crystal; system; theory; remark; Zr 3d5/2 binding energy (referenced to the vacuum level of the adsorbate-free surface, calibrated to one measured line) [eV]
clean monoclinic ZrO₂(1̄11) surface; "surface Zr atom (bonded to 6 O, and to C of the adsorbate; 1.4 Å below the adsorbate-free surface's top heavy atom) beside intact adsorbed Ru(EtCp)2, 0.75 nm⁻² coverage"; PBEsol ΔSCF on r2SCAN+rVV10 geometries; "its lab check passed, but had no case like this; its calibration, in a metal, may not carry over; less sure for a transition metal in a compound"; 186.41